ScPdSn₂ [P4/nmm], constrained to the GdPdSn₂ lattice; DFT (PBEsol); nearest-neighbor distance averaged over all atoms 2.914 Å; average Sc-site bond length (12 nearest neighbors) 3.186 Å
La₅Sc₃Sb₈ [R3̄m]; PET-OMAD-S+D3(BJ) (machine-learned potential); bulk elastic modulus 59 GPa
C20H16Br2 [P-1], -0.8% biaxial strain in the (001) plane; DSH; calculated band gap E_g 5.6 eV
Nb₃VTe₈ [P6̄m2]; DFT-LDA (remark: doubtful); E_f -0.4 eV per atom